| Formula | Space group | System | Functional | Remark | Result |
|---|---|---|---|---|---|
| diamond cubic Si | Fd-3m | Pt on Si's site next to interstitial Li, charge 0, spin 1/2, about C1 symmetry, nucleus: Li with 9 Si at 2.44 to 2.76 Å and 1 Pt at 2.50 Å, part of the defect, 2.5 Å from the atom with the most spin | DD-PBE0 on HSE06 geometries | the ground state is unsure | ⁷Li Fermi contact coupling A_iso -0.17 MHz; ⁷Li dipolar hyperfine coupling T (A∥ = a_iso + 2T) -0.52 MHz; ⁷Li quadrupolar coupling constant C_Q 0.17 MHz; spin-up minus spin-down electron count in the atom's Voronoi cell 0.015 electrons |
| monoclinic HfO2 | P21/c | Y on Hf's site next to interstitial Li, charge +1, spin 1/2, about C1 symmetry, nucleus: Li with 5 O at 1.80 to 2.19 Å and 3 Hf at 2.43 to 2.81 Å, part of the defect, 5.15 Å from the atom with the most spin | HSE06 | a lower, rearranged state exists | ⁷Li Fermi contact coupling A_iso -0.02 MHz; ⁷Li dipolar hyperfine coupling T (A∥ = a_iso + 2T) 0.20 MHz; ⁷Li quadrupolar coupling constant C_Q 0.23 MHz; EFG asymmetry parameter η 0.38; spin-up minus spin-down electron count in the atom's Voronoi cell 0.000 electrons |